1. rhombohedral ordered In$_{0.5}$Ga$_{0.5}$P (R$\bar{3}$m), (11$\bar{2}$0) face, 9.9-Å-thick slab: HISS+SOC CBM depth below vacuum 4.0 eV
2. In$_{4}$NP$_{3}$, film, in (11$\bar{2}$0) orientation,, thickness: approx. 10 Å: GGA-PBEsol CBM depth below vacuum 4.6 eV
3. Na3TaS4 (I-42m), (100) surface, 15.4 Å film: HSE CBM depth below vacuum 3.3 eV
4. hexagonal SrHOCl (P6$_{3}$mc), (11$\bar{2}$0) face, 4.1-Å-thick slab: HISS CBM depth below vacuum 1.5 eV
5. trigonal CoS$_{2}$O$_{6}$F$_{2}$ (P$\bar{3}$), ultrathin sheet, 1-layer-thick film: rVV10 CBM depth below vacuum 5.8 eV
6. MgPb2SSe2 (Imm2), (010) surface, 11.8 Å film: rSCAN CBM depth below vacuum 3.2 eV
7. ordered Hg$_{0.5}$Zn$_{0.5}$Se, film, in (100) orientation,, film thickness ca. 11 Å, Miller–Bravais indices {10-10} in the hexagonal parent, Te substitution at the outermost Se positions: r²SCAN CBM depth below vacuum 4.2 eV
8. rhombohedral ZnPbF$_{6}$ (R$\bar{3}$), (11$\bar{2}$0) face, 13.1-Å-thick slab: r²SCAN CBM depth below vacuum 7.0 eV
9. orthorhombic ordered ZrS$_{1.5}$Se$_{0.5}$ (Pmn2$_{1}$), ultrathin sheet, N = 4 layers: HSEsol (remark: doubtful) CBM depth below vacuum 5.4 eV
10. AlBN2 (P-4m2), (100) surface, 9.8 Å film: TASK CBM depth below vacuum 2.1 eV
11. trigonal Li$_{2}$PdBr$_{6}$ (P$\bar{3}$1m), ultrathin sheet, N = 3 layers: vdW-DF2 CBM depth below vacuum 6.5 eV
12. monoclinic IrSiTe (P2$_{1}$/c), (010) face, 9.4-Å-thick slab: HSE CBM depth below vacuum 4.7 eV
13. monoclinic Cs$_{5}$H$_{4}$Br (C2/m), (110) face, 13.0-Å-thick slab: HSE CBM depth below vacuum 0.7 eV
14. cubic ordered Mg$_{2}$Si$_{0.25}$Sn$_{0.75}$ (Pm$\bar{3}$m), (111) face, 11.5-Å-thick slab: WC CBM depth below vacuum 3.3 eV
15. monoclinic ordered Cd$_{0.25}$Zn$_{0.75}$Se$_{0.5}$Te$_{0.5}$ (Cm), (010) face, 4.2-Å-thick slab: HSE CBM depth below vacuum 2.9 eV
16. tetragonal ordered In$_{0.8}$Ga$_{0.2}$As$_{0.4}$Sb$_{0.6}$ (I$\bar{4}$m2), (100) face, 4.4-Å-thick slab: r2SCAN+D3(BJ) CBM depth below vacuum 4.2 eV